Calculated properties

Calculations on the (101) surface of CuO (P42/mmc) (7.6 Å film) with PBEsol yield an average nearest-neighbor distance of 1.856 angstrom, a slab thickness between the outermost nuclei of 6.057 angstrom and a minimum interatomic distance of 1.819 angstrom.
With PBE, we obtain for tetragonal In4La3Cl (I4/mcm) a density of states N(E) averaged over approximately E_F ± 0.4 eV of 0.457 states/eV per atom.
With PBE0@PBE, we obtain for the trigonal GaCaGeH(11-20) surface (P3m1) (10.4-Å-thick slab) a calculated band-gap energy of 1.5 eV.
With PBE, we obtain for the trigonal GaInNAs(11-20) surface (P3m1) (3.8-Å-thick slab) a valence band maximum below the vacuum level of 5.3 eV.
Calculations on orthorhombic MgRbHBr2 (Pmmm) with PBEsol yield a lattice parameter a of 3.857 angstrom, a b-axis lattice constant of 4.017 angstrom and a cell length c of 7.726 angstrom.
Calculations on the (010) surface of In2GaAsSb2 (Imm2) (6.7 Å film) with PBEsol yield a work function of 4.7 eV.
Calculations on the neutral Ga vacancy (V_{Ga}) (site 1 of 3) in trigonal ordered Ga0.5Al0.5As (P3m1) (36 atoms per supercell, pure elements as reference) with PBE (remark: doubtful) yield a formation enthalpy of 3.3 eV.
Calculations on a (11-20) film of InGaPAs (about 8 Å thick (on the ordered crystal's own axes), with Sb for the outermost As) with PBEsol yield a valence band maximum below the vacuum level of 5.0 eV.
Calculations on a neutral Tl-on-Cr antisite in Cr2Tl (I4/mmm) (27-atom cell, Tl-rich) with PBE (remark: doubtful: it includes the strain energy of another functional's geometry) yield a formation enthalpy of 4.6 eV.
Calculations on monoclinic GaIn3As2N2 (Pm) with LDA (remark: doubtful: it includes the strain energy of another functional's geometry) yield a heat of formation of -0.1 eV/atom.
With LDA, we obtain for a freestanding sheet of monoclinic titanium trisulfide (TiS3) (P21/m) (2-layer) a valence band maximum below the vacuum level of 5.6 eV.
Calculations on monoclinic CrVP2Se8 (C2) with r²SCAN+rVV10 yield a cell volume per atom of 24 A^3/atom.